DFT results

According to HSE06 ΔSCF on r2SCAN+rVV10 geometries, a surface Si atom (bonded to H and 2 Si, and to C of the adsorbate; 1.4 Å below the adsorbate-free surface's top heavy atom) beside reacted HCOOH (inserted into a surface Si-Si bond) on Si(100)-(2×1), with one OH and one H on each dimer, and every OH on the same side of the row (coverage 0.85 per nm²) (remark: other products may be lower) has a core-level Si 2p3/2 binding energy (from the vacuum level of the adsorbate-free surface, calibrated to one measured line) of 104.13 eV and a core-level Si 2p3/2 binding-energy shift (relative to the substrate's own line) of 0.45 eV.